Calculated properties

compound	symmetry	system	theory	calculated band gap [eV]
W2SSe3	P3m1	-	GW (G0W0 from PBE)	1.11
KBiO2	P4mm	-	PBE+D3(BJ)	0.82
rhombohedral potassium niobate	No. 160	-	GW (G0W0 from PBE)	3.46
monoclinic Sn3TiMg2O10	No. 8	+2.25% equibiaxial strain in (001)	DFT-LDA	2.42